DFT results

## cubic silver tetracyanoborate (AgBC₄N₄) in P4̄3m, +1.6% biaxial strain in the (001) plane, other dimensions held
r2SCAN results
onset of strong absorption (10 per μm): 4.634 eV
reflectance at 589 nm: 6.197 %
refractive index at 589 nm: 1.663
extinction coefficient at 589 nm: 0.000
refractive index at 193 nm: 1.655
extinction coefficient at 193 nm: 0.006